TiSi2 (Fddd), free-standing 0.62 nm thick (010) film, with a the shortest axis and c the longest, 9 atomic layers, both faces Si-terminated and cut 0.72 Å above the next Ti layer, with 4.9 N atoms/nm² adsorbed in an ordered layer on the top face; r2SCAN (remark: this method missed its lab check on elements' work functions; partly reconstructed from the ideal cut); electron work function W, mean of the top and bottom sides 5.11 eV
adsorbed layer of N atoms on Rh(100), 1.16 nm² cell; rev-vdW-DF2; Φ at 6.9 adsorbates per nm² 5.62 eV; mean atoms-in-molecules (Bader) net charge per adsorbate at 6.9 per square nanometre -0.81 e; Φ at 7.7 adsorbates per nm² 5.59 eV; mean atoms-in-molecules (Bader) net charge per adsorbate at 7.7 per square nanometre -0.76 e